First-principles data

Within HSE06, TlO3Br (R3m) is found to have a calculated band gap of 5.31 eV.

MgSc2Fe (P4/mmm) was studied in GGA-PBEsol, where its E_form equals -0.16 eV atom⁻¹.